{"formula": "YMnC₂", "sg": "P6₃/mmc, No. 194", "case": "point defect V_Mn[0], 32-atom host supercell", "xc": "AM05", "near-Fermi-level density of states (DOS, window half-width ≈ 0.4 eV) [states/eV per atom]": 0.485, "spin polarization ratio near the Fermi energy [%]": -2.97, "net spin magnetic moment per cell [Bohr magnetons]": 14.73, "largest atomic spin magnetic moment [Bohr magnetons]": 2.318}
{"formula": "Sc3RhCu2", "case": "(10-10) film, about 8 Å thick ({211} on the underlying cubic axes), with Ag for the outermost Cu", "xc": "HISS+SOC", "near-Fermi-level density of states (DOS, window half-width ≈ 0.2 eV) [states/eV per atom]": 0.589}
{"formula": "WFeCo2", "sg": "P4/mmm", "case": "Mo substituting for W, 1 in 8", "xc": "r2SCAN", "near-Fermi-level density of states (DOS, window half-width ≈ 0.4 eV) [states/eV per atom]": 0.768}
{"formula": "LiFeAs2O7", "sg": "C2", "case": "Bi substituting for As, 1 in 6", "xc": "HSE06", "calculated largest spacing between adjacent energy levels near the Fermi level [eV]": 2.574, "calculated energy of the lowest unoccupied state relative to the highest occupied state [eV]": 2.574, "net spin magnetic moment per cell [Bohr magnetons]": 15, "largest atomic spin magnetic moment [Bohr magnetons]": 4.243}
{"formula": "SnGe₆SeS₄Te₂", "sg": "Imm2, No. 44", "xc": "PET-OMat-S (machine-learned potential)", "average volume per atom [A^3/atom]": 24.7}
{"formula": "Mn₂IrRh₂PtGa₂", "sg": "P-4m2, No. 115", "xc": "r2SCAN", "net magnetization [μ_B/atom]": 1.15}
{"formula": "RuNi₂Cu(11-20) surface", "sg": "R3m, No. 160", "case": "film thickness 6.4 Å", "xc": "r2SCAN", "surface energy γ [J m⁻²]": 2.29}
{"formula": "Ba₂ScP₂", "sg": "C2/c, No. 15", "case": "point defect C_P, 1 of 12 replaced", "xc": "PBEsol", "near-Fermi-level density of states (DOS, window half-width ≈ 0.4 eV) [states/eV per atom]": 0.549}